crystal & symmetry & functional & coherence fraction κC/κL at room temperature (r2SCAN+U, BTE) [%] & mean relative phonon linewidth at room temperature (BTE, r2SCAN+U) [%] \\
\hline
BaMn2O(PO4)2 & C2 & Boltzmann equation in r²SCAN+U & 10.17 & 2.29 \\